Within GGA-PBEsol, the Au-Ag-Bi-In compound Au3Ag2BiIn2 in Fmmm is found to have a Bi–neighbour distance averaged over the 12 closest atoms of 3.175 Å.